First-principles data

Compound, Case, Theory, Remark, Mean density of states in a window of roughly ±0.2 eV centred on E_F [states/eV per atom]
MnP-type iron monophosphide, ε_biax = +1% in the (010) plane, PBEsol, doubtful, 0.223